Boltzmann equation in r²SCAN+U run on Ba3Fe2O5 in Immm, no. 71 (remark: without scattering by spins) finished: κ_L,max/κ_L,min at 300 K from the r²SCAN+U phonon BTE = 1.37, lowest directional κ_L at 300 K (r2SCAN+U, phonon BTE) = 3.47 W m-1 K-1, isotropically averaged lattice contribution to the thermal conductivity at 300 K (DFT+U, r2SCAN functional) = 3.97 W m-1 K-1
Boltzmann equation in r²SCAN+U run on Cr5(PO4)4 in P-1, no. 2 (remark: without scattering by spins) finished: κ_L,max/κ_L,min at 300 K from the r²SCAN+U phonon BTE = 1.40, lowest directional κ_L at 300 K (r2SCAN+U, phonon BTE) = 2.94 W m-1 K-1, isotropically averaged lattice contribution to the thermal conductivity at 300 K (DFT+U, r2SCAN functional) = 3.60 W m-1 K-1
Boltzmann equation in r²SCAN+U run on Sr2FeUO6 in P2_1/c, no. 14 (remark: without scattering by spins) finished: κ_L,max/κ_L,min at 300 K from the r²SCAN+U phonon BTE = 1.10, lowest directional κ_L at 300 K (r2SCAN+U, phonon BTE) = 3.19 W m-1 K-1, isotropically averaged lattice contribution to the thermal conductivity at 300 K (DFT+U, r2SCAN functional) = 3.32 W m-1 K-1
Boltzmann equation in r²SCAN+U run on Zn2MnTa2O8 in C2/c, no. 15 (remark: without scattering by spins) finished: κ_L,max/κ_L,min at 300 K from the r²SCAN+U phonon BTE = 1.70, lowest directional κ_L at 300 K (r2SCAN+U, phonon BTE) = 3.14 W m-1 K-1, isotropically averaged lattice contribution to the thermal conductivity at 300 K (DFT+U, r2SCAN functional) = 4.06 W m-1 K-1
Boltzmann equation in r²SCAN+U run on RbNaCoO3 in C2/c, no. 15 (remark: without scattering by spins) finished: κ_L,max/κ_L,min at 300 K from the r²SCAN+U phonon BTE = 2.64, lowest directional κ_L at 300 K (r2SCAN+U, phonon BTE) = 2.41 W m-1 K-1, isotropically averaged lattice contribution to the thermal conductivity at 300 K (DFT+U, r2SCAN functional) = 3.90 W m-1 K-1
Boltzmann equation in r²SCAN+U run on BaW2O6 in C2/m (remark: without scattering by spins) finished: κ_L,max/κ_L,min at 300 K from the r²SCAN+U phonon BTE = 2.01, lowest directional κ_L at 300 K (r2SCAN+U, phonon BTE) = 2.17 W m-1 K-1, Tr(κ_ph)/3 at 300 K from the phonon Boltzmann equation at the r2SCAN+U level = 3.54 W m-1 K-1, orientationally averaged lattice contribution to the thermal conductivity for a crystallite size of 50 nm at 300 K (DFT+U, r2SCAN functional) = 2.6 W m-1 K-1
Boltzmann equation in r²SCAN+U run on HoCrTeO6 in P-31c (remark: without scattering by spins) finished: κ_L,max/κ_L,min at 300 K from the r²SCAN+U phonon BTE = 1.19, lowest directional κ_L at 300 K (r2SCAN+U, phonon BTE) = 10.71 W m-1 K-1, isotropically averaged lattice contribution to the thermal conductivity at 300 K (DFT+U, r2SCAN functional) = 12.09 W m-1 K-1
Boltzmann equation in r²SCAN+U run on SrCuZnF7 in P2_1/c, no. 14 (remark: without scattering by spins) finished: κ_L,max/κ_L,min at 300 K from the r²SCAN+U phonon BTE = 1.27, lowest directional κ_L at 300 K (r2SCAN+U, phonon BTE) = 1.16 W m-1 K-1, isotropically averaged lattice contribution to the thermal conductivity at 300 K (DFT+U, r2SCAN functional) = 1.31 W m-1 K-1
Boltzmann equation in r²SCAN+U run on Ag2CuRuO4 in P2/m, no. 10 (remark: without scattering by spins) finished: κ_L,max/κ_L,min at 300 K from the r²SCAN+U phonon BTE = 2.35, lowest directional κ_L at 300 K (r2SCAN+U, phonon BTE) = 3.12 W m-1 K-1, isotropically averaged lattice contribution to the thermal conductivity at 300 K (DFT+U, r2SCAN functional) = 5.20 W m-1 K-1
Boltzmann equation in r²SCAN+U run on Cu5O2(AsO4)2 in P-1, no. 2 (remark: without scattering by spins) finished: κ_L,max/κ_L,min at 300 K from the r²SCAN+U phonon BTE = 2.85, lowest directional κ_L at 300 K (r2SCAN+U, phonon BTE) = 1.52 W m-1 K-1, Tr(κ_ph)/3 at 300 K from the phonon Boltzmann equation at the r2SCAN+U level = 2.91 W m-1 K-1, orientationally averaged lattice contribution to the thermal conductivity for a crystallite size of 20 nm at 300 K (DFT+U, r2SCAN functional) = 1.65 W m-1 K-1
Boltzmann equation in r²SCAN+U run on Mg3NiO4 in Pm-3m (remark: without scattering by spins) finished: κ_L,max/κ_L,min at 300 K from the r²SCAN+U phonon BTE = 1.00, smallest eigenvalue of the κ_lat tensor (r2SCAN+U, T = 300 K) = 38.13 W m-1 K-1, Tr(κ_ph)/3 at 300 K from the phonon Boltzmann equation at the r2SCAN+U level = 38.13 W m-1 K-1
Boltzmann equation in r²SCAN+U run on Ni2FePdO6 in R3, no. 146 (remark: without scattering by electrons or spins; metallic, and in good metals electrons carry most of the heat; the lattice part leaves out scattering by electrons, so may be too high) finished: κ_L,max/κ_L,min at 300 K from the r²SCAN+U phonon BTE = 1.01, lowest directional κ_L at 300 K (r2SCAN+U, phonon BTE) = 15.10 W m-1 K-1, isotropically averaged lattice contribution to the thermal conductivity at 300 K (DFT+U, r2SCAN functional) = 15.14 W m-1 K-1
Boltzmann equation in r²SCAN+U run on InMoO4 in Cmmm, no. 65 (remark: without scattering by spins) finished: κ_L,max/κ_L,min at 300 K from the r²SCAN+U phonon BTE = 2.81, lowest directional κ_L at 300 K (r2SCAN+U, phonon BTE) = 9.80 W m-1 K-1, Tr(κ_ph)/3 at 300 K from the phonon Boltzmann equation at the r2SCAN+U level = 17.20 W m-1 K-1, orientationally averaged lattice contribution to the thermal conductivity for a crystallite size of 50 nm at 300 K (DFT+U, r2SCAN functional) = 10.8 W m-1 K-1
Boltzmann equation in r²SCAN+U run on ZnMnFe4O8 in F-43m, no. 216 (remark: without scattering by spins) finished: κ_L,max/κ_L,min at 300 K from the r²SCAN+U phonon BTE = 1.00, lowest directional κ_L at 300 K (r2SCAN+U, phonon BTE) = 17.92 W m-1 K-1, Tr(κ_ph)/3 at 300 K from the phonon Boltzmann equation at the r2SCAN+U level = 17.92 W m-1 K-1, orientationally averaged lattice contribution to the thermal conductivity for a crystallite size of 50 nm at 300 K (DFT+U, r2SCAN functional) = 6.0 W m-1 K-1
Boltzmann equation in r²SCAN+U run on Ga4V2O9 in P-3c1, no. 165 (remark: without scattering by spins) finished: κ_L,max/κ_L,min at 300 K from the r²SCAN+U phonon BTE = 1.63, lowest directional κ_L at 300 K (r2SCAN+U, phonon BTE) = 4.78 W m-1 K-1, isotropically averaged lattice contribution to the thermal conductivity at 300 K (DFT+U, r2SCAN functional) = 5.78 W m-1 K-1
Boltzmann equation in r²SCAN+U run on Sr3Fe2O5 in Immm, no. 71 (remark: without scattering by spins) finished: κ_L,max/κ_L,min at 300 K from the r²SCAN+U phonon BTE = 1.52, lowest directional κ_L at 300 K (r2SCAN+U, phonon BTE) = 4.51 W m-1 K-1, isotropically averaged lattice contribution to the thermal conductivity at 300 K (DFT+U, r2SCAN functional) = 5.52 W m-1 K-1